Task: estimate the DFT (r2SCAN) result for AuNTi2V in P4/mmm, No. 123.
Answer: average interband ε₂ between 800 and 2500 nm 25

Task: estimate the DFT (r2SCAN) result for CoRhTi4 in P4/mmm, No. 123.
Answer: average interband ε₂ between 800 and 2500 nm 40